Calculated properties

Q: What does r2SCAN meta-GGA give for LaYPtZn (space group No. 38)?
A: The field gradient Vzz (Pt) is -26.8 ×10²¹ V/m² and the field gradient's asymmetry (Pt) is 0.09.

Q: What does r2SCAN meta-GGA give for Ca₃IrCu (space group No. 59)?
A: The field gradient Vzz (Ir) is 11.9 ×10²¹ V/m², the field gradient's asymmetry (Ir) is 0.44, the quadrupole coupling size (Ir) is 234 MHz and the highest NQR line (Ir) is 121 MHz.

Task: estimate the r2SCAN meta-GGA result for ZrTi₂Au (space group No. 40).
Answer: field gradient Vzz (Au) 1.46 ×10²¹ V/m² and field gradient's asymmetry (Au) 0.50

Q: What does r2SCAN meta-GGA give for HfZr₂Ni₂AuZn₃ (space group No. 38)?
A: The field gradient Vzz (Au) is 16.9 ×10²¹ V/m², the field gradient's asymmetry (Au) is 0.10, the quadrupole coupling size (Au) is 224 MHz and the highest NQR line (Au) is 112 MHz.

Q: What does r2SCAN meta-GGA give for K2Hg3IrO6 (space group C2/m)?
A: The field gradient Vzz (Ir) is -10.4 ×10²¹ V/m² and the field gradient's asymmetry (Ir) is 0.65.

Task: estimate the r²SCAN+rVV10 result for CsAgHgSe₂ (space group No. 67).
Answer: field gradient Vzz (Hg) -6.12 ×10²¹ V/m², field gradient's asymmetry (Hg) 0.86, quadrupole coupling size (Hg) 57.3 MHz and highest NQR line (Hg) 32.0 MHz

Task: estimate the r2SCAN meta-GGA result for LaYNb (space group No. 129).
Answer: field gradient Vzz (La) -4.64 ×10²¹ V/m², field gradient's asymmetry (La) 0.00, quadrupole coupling size (La) 23.1 MHz, highest NQR line (La) 4.96 MHz and field gradient Vzz (Y) -2.74 ×10²¹ V/m²

Q: What does r2SCAN meta-GGA give for CaCu5-type LaCo₅ (space group No. 191)?
A: The field gradient Vzz (La) is 12.8 ×10²¹ V/m², the field gradient's asymmetry (La) is 0.14, the quadrupole coupling size (La) is 63.6 MHz and the highest NQR line (La) is 13.6 MHz.